Formula; Symmetry; Method; Result; experiment
Ba2GaSbO6; Fm-3m, #225; r2SCAN; "EFG tensor eigenvalue V_zz for Ba 0.00 ×10²¹ V/m²; EFG tensor eigenvalue V_zz for Ga 0.00 ×10²¹ V/m²; EFG tensor eigenvalue V_zz for Sb 0.00 ×10²¹ V/m²; EFG tensor eigenvalue V_zz for O 12.4 ×10²¹ V/m²; electric field gradient asymmetry η at the oxygen nucleus 0.00; O quadrupolar coupling constant C_Q (absolute value) 7.67 MHz"; -
CuH4P2O6; P21/c, #14; r2SCAN; "average QTAIM atomic volume of Cu 10.4 Å^3; average QTAIM atomic volume of H 5.6 Å^3; average QTAIM atomic volume of P 3.6 Å^3; average QTAIM atomic volume of O 16.0 Å^3"; -
cubic Laves phase EuPt2; -; r²SCAN+U; "magnetic Curie temperature 159 K; molecular-field ordering temperature 183 K; Weiss constant θ 183 K; total magnon bandwidth W_mag 19 meV"; Curie temperature = 105 K
NaAg2SbCl6; R3; r²SCAN+rVV10; cell volume per atom 25.0 A^3/atom; -
MgV2O4; P1, #1; r²SCAN+U; "Pugh's ratio B/G 2.54; longitudinal sound velocity 8.00 km/s; shear wave velocity 4.06 km/s; average sound velocity 4.55 km/s; Debye characteristic temperature 615 K; glass limit of κ_lat 1.8 W m⁻¹ K⁻¹"; -
La2Ta3Ge4; P21/c; r2SCAN; "mean Bader effective charge Q_B of La 1.30 e; mean Bader effective charge Q_B of Ta 0.78 e; mean Bader effective charge Q_B of Ge -1.23 e"; -
CsRbGeCl4; I4mm, #107; r²SCAN+rVV10; "electron density-of-states effective mass 1.0 mₑ; 300 K effective density of conduction-band states N_C 2.6e+19 cm⁻³; energy separation to the next conduction band 0.00 eV; effective mass of a hole (m*_h) 0.22 mₑ; effective hole mass for density of states calculations 0.79 mₑ; effective valence band density of states (300 K) 1.8e+19 cm⁻³"; -
YAlO2S; P4mm, #99; HSE06; calculated energy band gap 4.67 eV; -
Cs2MgZn2S4; C2/m, #12; r²SCAN+rVV10; "electron effective mass along b 0.36 mₑ; effective electron mass at 8° to the c direction 0.66 mₑ; CB effective mass m_e* at 8° from the a* direction 0.74 mₑ"; -
Fr2CuInCl6; Fm-3m, #225; HSE06; "calculated E_g^dir 1.23 eV; calculated SOC-corrected band gap 1.22 eV; calculated lowest direct bandgap including spin-orbit interaction 1.22 eV"; -
K2Hg(SO4)2; R-3m, #166; r2SCAN; "E_hull 0.0 meV per atom; energy of cohesion 4.00 eV per atom; theoretical density 4.56 g/cm3; formation energy per atom including spin-orbit coupling -1.629 eV per atom"; -
NaTlSO4; P31c, #159; r2SCAN; cell volume per atom 17.3 A^3/atom; -